## WPd2Ag (P4/mmm)
PBEsol results
incompressibility: 199 GPa